Crystal & System & Functional & Remark & Cl-Al distance in the product between the atoms that were meant to bond [Å] \\
\hline
5-fold site of α-AlF$_{3}$(01$\bar{1}$2) & ligand transfer F* + BCl3 → Cl* + BFCl2, which hands Cl to a top Al atom (originally bonded to 5 F), surface area of 1.92 nm² per cell & r2SCAN+rVV10 & the ligand ends on another atom & 3.82 \\